Calculated properties

Q: What does HSEsol give for SrCaPdGa (space group Amm2)?
A: The computed bandgap energy is 0.00 eV.

Task: estimate the r2SCAN+SOC result for the (100) surface of PtSnTe (space group Pca21) (13.0 Å film).
Answer: computed bandgap energy 0.00 eV